Simulation summary

Q: What does GGA-PBE give for ordered Hg$_{0.5}$Zn$_{0.5}$S$_{0.5}$Se$_{0.5}$ (space group #156) (-4.5% biaxial strain parallel to (0001))?
A: The strain perpendicular to the (0001) plane is 3.318 %.

Task: estimate the GGA-PBEsol result for Li$_2$NbBiO$_6$ (space group #146) (+1.2% biaxial strain parallel to (0001)).
Answer: strain perpendicular to the (0001) plane -0.160 %

Task: estimate the GGA-PBEsol result for Cu$_6$Ir$_3$Pt (space group #187) (-1.2% biaxial strain parallel to (0001)).
Answer: strain perpendicular to the (0001) plane 0.984 %

Q: What does GGA-PBE give for SnSiGe2 (space group R3m) (+1% biaxial strain in the (0001) plane)?
A: The strain perpendicular to the (0001) plane is -0.395 %.

Q: What does GGA-PBE give for GdAgS$_2$ (space group #160) (-1.2% biaxial strain parallel to (0001))?
A: The strain perpendicular to the (0001) plane is 1.836 %.

Task: estimate the GGA-PBEsol result for GaAl$_6$As$_5$Sb$_2$ (space group #160) (+1.6% biaxial strain parallel to (0001)).
Answer: strain perpendicular to the (0001) plane -0.834 %

Task: estimate the GGA-PBE result for W$_2$MoN$_3$ (space group #156) (-2% biaxial strain parallel to (0001)).
Answer: strain perpendicular to the (0001) plane 1.398 %

Q: What does PBE+D3(BJ) give for HfSSe (space group P3m1) (-0.5% biaxial strain in the (0001) plane)?
A: The strain perpendicular to the (0001) plane is 0.192 %.

Task: estimate the r²SCAN result for Ti2TaNbN4 (space group R3m) (-1.6% biaxial strain in the (0001) plane).
Answer: strain perpendicular to the (0001) plane 1.710 %

Q: What does GGA-PBEsol give for Zr$_3$Mo$_2$N$_5$ (space group #166) (-1.5% biaxial strain parallel to (0001))?
A: The strain perpendicular to the (0001) plane is 1.618 %.

Task: estimate the GGA-PBE result for Hf2Zr5N7 (space group R-3m) (-0.75% biaxial strain in the (0001) plane).
Answer: strain perpendicular to the (0001) plane 0.640 %

Task: estimate the GGA-PBEsol result for In$_6$GaTe$_6$Se (space group #160) (+2% biaxial strain parallel to (0001)).
Answer: strain perpendicular to the (0001) plane -2.443 %

Task: estimate the DFT-LDA result for Mg$_2$ZnO$_3$ (space group #164) (-1% biaxial strain parallel to (0001)).
Answer: strain perpendicular to the (0001) plane 0.561 %

Q: What does GGA-PBEsol give for CrSi2-type TaGe$_2$ (+0.75% biaxial strain parallel to (0001))?
A: The strain perpendicular to the (0001) plane is -0.249 %.

Task: estimate the GGA-PBEsol result for ordered Ga$_{0.5}$Al$_{1.5}$O$_3$ (space group #148) (+2% biaxial strain parallel to (0001)).
Answer: strain perpendicular to the (0001) plane -0.984 %

Q: What does GGA-PBEsol give for MnFeGe (space group P63/mmc) (-1% biaxial strain in the (0001) plane)?
A: The strain perpendicular to the (0001) plane is 0.499 %.

Q: What does GGA-PBEsol give for Zr$_5$Al$_2$C$_3$ (space group #166) (+0.5% biaxial strain parallel to (0001))?
A: The strain perpendicular to the (0001) plane is -0.285 %.

Q: What does GGA-PBE give for ordered Hg$_{0.25}$Zn$_{0.75}$Se$_{0.5}$Te$_{0.5}$ (space group #156) (-1.5% biaxial strain parallel to (0001))?
A: The strain perpendicular to the (0001) plane is 0.961 %.

Task: estimate the GGA-PBEsol result for ordered Hf$_{0.5}$Zr$_{0.5}$Se$_2$ (space group #166) (-1.5% biaxial strain parallel to (0001)).
Answer: strain perpendicular to the (0001) plane 1.421 %

Task: estimate the r2SCAN+rVV10 result for NbW$_3$Se$_8$ (space group #187) (+1% biaxial strain parallel to (0001)).
Answer: strain perpendicular to the (0001) plane -0.412 %

Q: What does GGA-PBEsol give for GeC$_5$ (space group #156) (-1.2% biaxial strain parallel to (0001))?
A: The strain perpendicular to the (0001) plane is 0.269 %.

Task: estimate the GGA-PBE result for β-Si3N4 (space group P63/m) (+1% biaxial strain in the (0001) plane).
Answer: strain perpendicular to the (0001) plane -0.376 %

Task: estimate the GGA-PBEsol result for ordered InGa$_{0.5}$Al$_{0.5}$O$_3$ (space group #187) (-1.5% biaxial strain parallel to (0001)).
Answer: strain perpendicular to the (0001) plane 1.351 %

Task: estimate the GGA-PBE result for ordered Mg$_{0.5}$Zn$_{0.5}$O (space group #166) (-2% biaxial strain parallel to (0001)).
Answer: strain perpendicular to the (0001) plane 1.151 %

Q: What does r²SCAN give for Zr$_3$Al$_3$C$_5$ (space group #194) (-1% biaxial strain parallel to (0001))?
A: The strain perpendicular to the (0001) plane is 0.494 %.

Q: What does GGA-PBEsol give for MgS (space group #186) (-2% biaxial strain parallel to (0001))?
A: The strain perpendicular to the (0001) plane is 1.723 %.

Q: What does PBE+D3(BJ) give for ordered InSe$_{0.75}$S$_{0.25}$ (space group #156) (+1.5% biaxial strain parallel to (0001))?
A: The strain perpendicular to the (0001) plane is -1.033 %.

Q: What does GGA-PBEsol give for YSc6N7 (space group R-3m) (-0.5% biaxial strain in the (0001) plane)?
A: The strain perpendicular to the (0001) plane is 0.233 %.

Q: What does GGA-PBE give for CdZnS2 (space group P3m1) (-1.2% biaxial strain in the (0001) plane)?
A: The strain perpendicular to the (0001) plane is 0.828 %.

Task: estimate the GGA-PBE result for SnSi3 (space group P3m1) (+0.8% biaxial strain in the (0001) plane).
Answer: strain perpendicular to the (0001) plane -0.269 %

Task: estimate the GGA-PBE result for alpha-Ti (+0.5% biaxial strain parallel to (0001)).
Answer: strain perpendicular to the (0001) plane -0.433 %

Q: What does GGA-PBEsol give for ZrTaW$_4$N$_6$ (space group #156) (+1% biaxial strain parallel to (0001))?
A: The strain perpendicular to the (0001) plane is -0.874 %.